Simulation summary

GGA-PBEsol gives MoWIr2O8 (P-1) a heat of formation of -1.42 eV atom⁻¹. r²SCAN predicts that Ga3AlO6 (Cm) has a heat of formation of -2.39 eV atom⁻¹. revPBE predicts that HfZr3 (P63/mmc) (remark: doubtful: it includes the strain energy of another functional's geometry) has a heat of formation of 0.02 eV atom⁻¹. GGA-PBE predicts that M-YNbO4 (remark: doubtful: it includes the strain energy of another functional's geometry) has a heat of formation of -3.20 eV atom⁻¹. PET-OMAD-S (machine-learned potential) predicts that La3Sc (Imm2) has a heat of formation of -0.01 eV atom⁻¹. WC gives a sheet of Si3H (P-3m1) (1 layer) (remark: doubtful: it includes the strain energy of another functional's geometry) a heat of formation of 0.03 eV atom⁻¹. GGA-PBE gives CoNiAl2 (P2/m) a heat of formation of -0.33 eV atom⁻¹. GGA-PBEsol predicts that In2Ga2AlPAs4 (Cm) has a heat of formation of -0.29 eV atom⁻¹.